{"compound": "orthorhombic sodium beryllium hydride (Na₂BeH₄)", "space_group": "Fddd", "method": "DFT-r2SCAN", "E_f [eV/atom]": -0.28}
{"compound": "rhombohedral cesium radium vanadium fluoride (Cs₂Ra₂V₃F₁₂)", "space_group": "R-3", "method": "r2SCAN+rVV10", "E_f [eV/atom]": -3.39}